Computed values

beta-trisilicon tetranitride, B-for-Si substitution next to a Ge-for-Si substitution, charge 0, spin 1/2, about Cs symmetry, nucleus: Ge with 4 N at 1.81 to 1.89 Å, part of the defect, 1.89 Å from the atom with the most spin / HSE06 hybrid DFT / CQ(⁷³Ge) 17.0 MHz / EFG asymmetry parameter η 0.29 / N↑ − N↓ in the atom's Voronoi cell -0.005 electrons / site-projected net spin of s character (PAW sphere) -0.005 electrons / p-projected spin magnetization within the atom's PAW sphere -0.011 electrons / d-orbital spin population in the atom's PAW sphere 0.005 electrons
tetragonal germanium oxide, As-for-Ge substitution next to a N-for-O substitution, charge +1, spin 1/2, about Cs symmetry, nucleus: Ge with 5 O at 1.85 to 1.94 Å and 1 N at 1.93 Å, 1.93 Å from the atom with the most spin / DD-PBE0 on HSE06 geometries / CQ(⁷³Ge) 31.4 MHz / N↑ − N↓ in the atom's Voronoi cell -0.007 electrons